First-principles data

subsurface hydrogen occupying an interstitial position in Ru(10-11), 1.5 × 10¹⁴ H atoms/cm², most stable position down to a depth of 2.15 Å / RPBE on rescaled rev-vdW-DF2 geometries (remark: the same calculation in rev-vdW-DF2 missed its lab check on pure metals) / energy change per hydrogen atom absorbed from H2 gas (negative if energy is released) 0.54 eV / ΔE vs. H(ads) 1.03 eV
C in a subsurface interstitial site of TiN(100), 1.4 × 10¹⁴ C atoms/cm², most stable position down to a depth of 2.15 Å / rev-vdW-DF2 (remark: this method missed its lab check on pure metals; a host atom moved far off its site) / absorption energy E_abs (C from gaseous CH4 minus 2 H2, negative values exothermic) 2.72 eV